Simulation summary

Within PET-OMAD-S (machine-learned potential), ordered Mg0.5Zn0.5Pt3 in Fm-3m (-1.6% biaxial strain parallel to (111)) is found to have an energy relative to the unstrained structure of 8.876 meV per atom and a ⟨σ∥⟩ (tension positive) of -6.069 GPa.
TiPd2 in I4/mmm (uniaxially strained by -3% along [100]) was studied in MACE-MPA-0 (machine-learned potential), where its energy relative to the unstrained structure equals -0.324 meV per atom and its tension-positive uniaxial stress equals 0.180 GPa.
Within PET-OMat-S (machine-learned potential), NbPt3 in P2_1/m (-1.2% biaxial strain parallel to (010)) is found to have an energy relative to the unstrained structure of 6.267 meV per atom and a ⟨σ∥⟩ (tension positive) of -5.218 GPa.
Within PET-OMat-S (machine-learned potential), famatinite-type In3GaAs4 in I-42m (-1.5% uniaxial strain along [001]) is found to have an energy relative to the unstrained structure of 0.888 meV per atom and a tension-positive uniaxial stress of -0.689 GPa.
laitakarite (Bi4Se3) in R-3m (uniaxial [0001] strain of +2.4%, laterally clamped) was studied in HSE06+D3(BJ), where its energy relative to the unstrained structure equals 2.786 meV per atom and its tension-positive uniaxial stress equals 1.216 GPa.
Within GGA-PBEsol, SrMgSn2Se4 in Cmmm (-1.5% biaxial strain parallel to (100)) is found to have an energy relative to the unstrained structure of 4.024 meV per atom and a ⟨σ∥⟩ (tension positive) of -1.678 GPa.
Cs2LiRhF6 in P-3m1 (+2% uniaxial strain along [11-20], other dimensions held) was studied in r²SCAN, where its energy relative to the unstrained structure equals 0.397 meV per atom and its tension-positive uniaxial stress equals 0.885 GPa.
SrGaSiH in P3m1 (-1.2% biaxial strain in the (10-10) plane) was studied in r²SCAN, where its energy relative to the unstrained structure equals 2.202 meV per atom and its ⟨σ∥⟩ (tension positive) equals -1.527 GPa.
Within PET-OMat-S (machine-learned potential), RuCoNiCu2Al5 in Amm2 (uniaxial [001] strain of -3.6%, laterally clamped) is found to have an energy relative to the unstrained structure of 15.08 meV per atom and a tension-positive uniaxial stress of -10.96 GPa.
YAsTe in Pnma (under +1.5% shear between [001] and [100]) was studied in GGA-PBEsol, where its energy relative to the unstrained structure equals 0.281 meV per atom and its tangential stress equals 0.320 GPa.
Ba2CuO3 in Immm (-0.8% biaxial strain parallel to (001)) was studied in PET-OMAD-S (machine-learned potential), where its energy relative to the unstrained structure equals 1.062 meV per atom and its ⟨σ∥⟩ (tension positive) equals -1.268 GPa.
In5P2As3 in I-4m2 (+1.6% biaxial strain in the (110) plane) was studied in SOGGA11, where its energy relative to the unstrained structure equals 2.225 meV per atom and its ⟨σ∥⟩ (tension positive) equals 0.856 GPa.
N-niobium(V) oxide ((100) biaxial strain, ε∥ = +3%, ε⊥ = 0) was studied in GGA-PBEsol, where its energy relative to the unstrained structure equals 28.09 meV per atom and its ⟨σ∥⟩ (tension positive) equals 9.917 GPa.
Within optB88-vdW, BaSe2Mo2O11 in Cmc2_1 (+0.75% biaxial strain parallel to (010)) is found to have an energy relative to the unstrained structure of 0.366 meV per atom and a ⟨σ∥⟩ (tension positive) of 0.768 GPa.
perovskite rubidium calcium hydride (+0.8% biaxial strain parallel to (001)) was studied in GGA-PBEsol, where its energy relative to the unstrained structure equals 0.327 meV per atom and its ⟨σ∥⟩ (tension positive) equals 0.488 GPa.
AlGa4NP4 in R3m (-4.5% biaxial strain in the (0001) plane, other dimensions held) was studied in rMS-RPBEl, where its energy relative to the unstrained structure equals 56.65 meV per atom and its ⟨σ∥⟩ (tension positive) equals -11.77 GPa.
Within PET-OMat-S (machine-learned potential), Ti5TaRu6 in Cmmm (-2% biaxial strain in the (100) plane) is found to have an energy relative to the unstrained structure of 14.90 meV per atom and a ⟨σ∥⟩ (tension positive) of -8.286 GPa.
Within CHGNet 0.3.0 (machine-learned potential), barium nickel niobate (Ba3NiNb2O9) in P-3m1 (uniaxially strained by -1.5% along [11-20]) is found to have an energy relative to the unstrained structure of 1.536 meV per atom and a tension-positive uniaxial stress of -2.373 GPa.
C7H11NO5 in P-1 (uniaxially strained by +1% along [010]) was studied in rVV10, where its energy relative to the unstrained structure equals 0.023 meV per atom and its tension-positive uniaxial stress equals 0.136 GPa.
MgLuPd4In2 in R-3m (uniaxial [0001] strain of +1.5%, laterally clamped) was studied in PET-MAD-S 1.6 (machine-learned potential), where its energy relative to the unstrained structure equals 2.185 meV per atom and its tension-positive uniaxial stress equals 2.603 GPa.
BaGeAs2O8 in C2/m ((001) biaxial strain, ε∥ = +1.6%, ε⊥ = 0) was studied in PET-OMAD-S+D3(BJ) (machine-learned potential), where its energy relative to the unstrained structure equals 4.394 meV per atom and its ⟨σ∥⟩ (tension positive) equals 3.104 GPa.
Bi8Te3 in R-3m (-1.5% biaxial strain in the (0001) plane) was studied in mBEEF, where its energy relative to the unstrained structure equals 3.623 meV per atom and its ⟨σ∥⟩ (tension positive) equals -1.118 GPa.
Within PET-OMat-S (machine-learned potential), CdMoF6 in R-3 (+0.8% biaxial strain parallel to (0001)) (remark: doubtful: it relaxed to a cell whose proportions differ from the given one's by over 8%) is found to have an energy relative to the unstrained structure of 0.088 meV per atom and a ⟨σ∥⟩ (tension positive) of 0.113 GPa.
InAl5P2As4 in P3m1 (-1% biaxial strain parallel to (0001)) was studied in GFN1-xTB (tight binding), where its energy relative to the unstrained structure equals 1.620 meV per atom and its ⟨σ∥⟩ (tension positive) equals -1.197 GPa.
Hf8NiCo3 in P4/mmm (+0.75% biaxial strain in the (001) plane) was studied in PET-OMat-S (machine-learned potential), where its energy relative to the unstrained structure equals 1.047 meV per atom and its ⟨σ∥⟩ (tension positive) equals 1.267 GPa.
ilmenite-type zinc metastannate in R-3 (uniaxially strained by +1% along [0001]) was studied in rigid-ion Morse (force field), where its energy relative to the unstrained structure equals 0.698 meV per atom and its tension-positive uniaxial stress equals 1.988 GPa.
CoNi4Si10 in C2/m (uniaxially strained by -2% along [001]) was studied in PET-OMat-S (machine-learned potential), where its energy relative to the unstrained structure equals 2.652 meV per atom and its tension-positive uniaxial stress equals -3.245 GPa.
ordered K3Zn0.5Cd0.5H5 in I-42m (+2% biaxial strain parallel to (001)) was studied in PET-OMat-S (machine-learned potential), where its energy relative to the unstrained structure equals 1.171 meV per atom and its ⟨σ∥⟩ (tension positive) equals 0.489 GPa.
Ba4RhP in C2/m ((001) biaxial strain, ε∥ = +1.6%, ε⊥ = 0) was studied in MACE-MPA-0 (machine-learned potential), where its energy relative to the unstrained structure equals 1.731 meV per atom and its ⟨σ∥⟩ (tension positive) equals 0.361 GPa.
Ti4FeAu3 in P4/mmm (+1.5% biaxial strain in the (110) plane) was studied in EAM (force field), where its energy relative to the unstrained structure equals 1.970 meV per atom and its ⟨σ∥⟩ (tension positive) equals 1.146 GPa.
Within Stillinger-Weber (force field), ordered Hg0.25Zn0.75S0.25Te0.75 in R3m (-0.75% biaxial strain parallel to (0001)) is found to have an energy relative to the unstrained structure of 1.033 meV per atom and a ⟨σ∥⟩ (tension positive) of -0.848 GPa.
Within GGA-PBEsol, Fe2Co5Ni in I4/mmm (uniaxially strained by -2% along [001]) is found to have an energy relative to the unstrained structure of 1.920 meV per atom and a tension-positive uniaxial stress of -2.688 GPa.